When C6H6LaNO8S [No. 2] is calculated with r²SCAN+rVV10 shifted to the HSE06 gap, the refractive index at 589 nm for light polarized at 19° to a is 1.62, the refractive index for 589 nm light polarised at an angle of 7° to the b-axis is 1.81 and the refractive index (589 nm, 20° from c) is 2.02.
When La6As2Se3S [No. 12] is calculated with r²SCAN+rVV10, the shear modulus of elasticity is 41.5 GPa, the elastic modulus is 105 GPa, the Poisson ratio is 0.27, the mass density is 6.17 g/cm³, the incompressibility K is 75.5 GPa and the A^U is 1.7.
When WMgSrBaO6 [No. 216] is calculated with r2SCAN meta-GGA, the V/N is 12.9 Å^3/atom.
We ran r2SCAN meta-GGA on AuSnIrSe3 [Cmcm] and found that its plasma energy ħω_p is 1.67 eV, its RMS Fermi velocity is 2.37 ×10⁵ m/s, its electrical resistivity times electron MFP is 47.3 ×10⁻¹⁶ Ω m², its lowest free-carrier plasma energy is 1.48 eV, its max. plasma freq. is 1.90 eV and its electrical resistivity times electron mean free path (ρ·λ) for transport along the best axis is 39.1 ×10⁻¹⁶ Ω m².
When BaGeTeO6 [No. 188] is calculated with r2SCAN meta-GGA, the mean net atomic charge of Ba from Bader analysis is 1.71 e, the mean net atomic charge of Ge from Bader analysis is 2.53 e, the mean net atomic charge of Te from Bader analysis is 3.41 e and the mean net atomic charge of O from Bader analysis is -1.27 e.
When ordered Hf0.5Ti0.5Pd3 [No. 123] is calculated with r2SCAN meta-GGA, the worst-axis resistivity scaling figure of merit ρ0 × λ is 90.1 ×10⁻¹⁶ Ω m².
We ran HSE06 hybrid DFT on Os2CoBa4O12 [No. 166] and found that its calculated minimum direct band gap is 0.74 eV.
We ran r2SCAN meta-GGA on Sn3Rh2RuMg3 [No. 189] and found that its density of states at the Fermi energy including spin-orbit interaction is 0.40 per eV per atom.
When Bi3AgBa4O12 [No. 229] is calculated with r2SCAN meta-GGA, the reflectivity at 450 nm is 20 %, the reflectivity at 550 nm is 19 %, the reflectivity at 633 nm is 18 % and the reflectivity at 650 nm is 17 %.
We ran r²SCAN+rVV10 on La2CuBi4 [P-4m2] and found that its reflectivity at 450 nm is 43 %, its reflectivity at 550 nm is 42 %, its reflectivity at 633 nm is 42 % and its reflectivity at 650 nm is 43 %.
When In4Zn3MgSr2 [No. 115] is calculated with r2SCAN meta-GGA, the calculated band gap is 0.00 eV.
When Sc2OsZn [P4/mmm] is calculated with r2SCAN meta-GGA, the CIELAB lightness L* is 75, the CIELAB a* is -3, the b* is 2 and the CIELAB chroma is 3.
When C10H14Cu2I2N4Se2 [No. 14] is calculated with r²SCAN+rVV10, the bulk modulus K is 19 GPa.
When MgCuLaSe3 [No. 11] is calculated with r2SCAN meta-GGA, the EFG Vzz (La) is 6.08 ×10²¹ V/m², the (Vxx − Vyy)/Vzz at the La site is 0.90, the magnitude of the La quadrupole coupling constant is 30.3 MHz, the highest ν_NQR(La) is 5.93 MHz, the EFG Vzz (Cu) is 1.16 ×10²¹ V/m² and the (Vxx − Vyy)/Vzz at the Cu site is 0.24.
We ran r2SCAN meta-GGA on V3RhIr2 [P4/mmm] and found that its calculated electronic band gap Eg with SOC included is 0.00 eV.
We ran r2SCAN meta-GGA on YSc5Al3 [P63/mcm] and found that its plasma energy ħω_p is 2.52 eV, its RMS Fermi velocity is 2.36 ×10⁵ m/s, its electrical resistivity times electron MFP is 20.0 ×10⁻¹⁶ Ω m², its lowest free-carrier plasma energy is 2.18 eV, its max. plasma freq. is 3.09 eV and its electrical resistivity times electron mean free path (ρ·λ) for transport along the best axis is 13.6 ×10⁻¹⁶ Ω m².
We ran r2SCAN meta-GGA on K3SrB2O6 [No. 164] and found that its plasma energy ħω_p is 0.98 eV, its RMS Fermi velocity is 1.16 ×10⁵ m/s, its electrical resistivity times electron MFP is 62.6 ×10⁻¹⁶ Ω m², its lowest free-carrier plasma energy is 0.17 eV, its max. plasma freq. is 1.19 eV and its electrical resistivity times electron mean free path (ρ·λ) for transport along the best axis is 42.3 ×10⁻¹⁶ Ω m².
When CaKBO3 [No. 194] is calculated with r²SCAN shifted to the HSE06 gap, the optical absorption edge at 1 μm⁻¹ (direct transitions only) is 6.41 eV, the calculated E_onset − Eg is 1.21 eV, the optical absorption edge at 10 μm⁻¹ (direct transitions only) is 7.74 eV, the α_direct at λ = 589 nm is 0.00 per μm and the photovoltaic efficiency limit of a 0.5 μm film from direct optical transitions is 0.0 %.
We ran r²SCAN+rVV10 on PtLa7Cl12 [No. 148] and found that its La–Cl nearest-neighbor distance is 2.86 Å and its La–Pt nearest-neighbor distance is 2.86 Å.
When Al4YGd3O12 [No. 6] is calculated with r2SCAN meta-GGA, the mean Gd Bader volume is 13.4 Å^3, the mean Y Bader volume is 11.8 Å^3, the mean Al Bader volume is 3.1 Å^3 and the mean O Bader volume is 11.8 Å^3.
We ran r2SCAN meta-GGA on Sn4AgRh2 [No. 166] and found that its worst-axis resistivity scaling figure of merit ρ0 × λ is 35.1 ×10⁻¹⁶ Ω m².
When GaGeTe [R-3m] is calculated with HSE06 hybrid DFT, the calculated minimum direct band gap is 0.90 eV, the calculated electronic band gap Eg with SOC included is 0.81 eV and the calculated spin-orbit-corrected direct band-gap energy is 0.81 eV.
When PdC10N2H10I2 [C2/m] is calculated with r²SCAN+rVV10, the H–C nearest-neighbor distance is 1.08 Å, the N–C nearest-neighbor distance is 1.34 Å, the N–Pd nearest-neighbor distance is 2.02 Å and the Pd–I nearest-neighbor distance is 2.64 Å.
When NbCuO3 [No. 12] is calculated with r2SCAN meta-GGA, the mean Cu Bader volume is 16.1 Å^3, the mean Nb Bader volume is 9.3 Å^3 and the mean O Bader volume is 14.5 Å^3.